DFT results

## GeSi<sub>6</sub>C<sub>7</sub> in I-4m2
GGA-PBE results
lattice constant a: 3.119 Å
lattice constant c: 30.86 Å
density: 3.598 g/cm³
mean distance to the nearest neighbour: 1.904 Å
shortest distance from Ge to its first shell of neighbours: 1.966 Å
longest distance from Ge to its first shell of neighbours: 1.966 Å

## ordered Zr<sub>0.5</sub>Hf<sub>0.5</sub>N in P-6m2
GGA-PBE results
density: 10.35 g/cm³
mean distance to the nearest neighbour: 2.282 Å
lattice constant a: 3.174 Å
lattice constant c: 5.477 Å
mean distance from the Hf site to its 6 nearest neighbours: 2.276 Å

## Li2TaNbO6 in C2/c
DFT-LDA results
formation energy: -2.94 eV per atom

## LuBiAl<sub>2</sub>O<sub>6</sub> in Fm-3m
MACE-MPA-0 (machine-learned potential) results
volume: 10.5 Å³ per atom